Simulation summary

According to hybrid DFT (HSE06), Be(NH$_2$)$_2$ (I$\bar{4}$2d, No. 122) has a calculated least direct gap of 5.13 eV. At the hybrid DFT (HSE06) level, Tl$_2$La$_2$SnTe$_5$ (Cm, No. 8) shows a calculated least direct gap of 1.63 eV. According to hybrid DFT (HSE06), Sr$_2$UN$_3$Cl (P6$_3$/mmc, No. 194) has a calculated least direct gap of 2.09 eV. According to hybrid DFT (HSE06), SrCaSn (Pnma, No. 62) has a calculated least direct gap of 0.64 eV. At the DFT-PBEsol level, Ba3NbN3 (P63/m) shows a calculated least direct gap of 0.62 eV. At the r2SCAN+rVV10 level, InI$_2$Br (I4/mmm, No. 139) shows a calculated least direct gap of 1.00 eV. At the hybrid DFT (HSE06) level, Rb$_2$Cd(CO$_3$)$_2$ (R$\bar{3}$m, No. 166) shows a calculated least direct gap of 4.67 eV. According to hybrid DFT (HSE06), Ca(N$_3$)$_2$ (Ccce, No. 68) has a calculated least direct gap of 4.36 eV.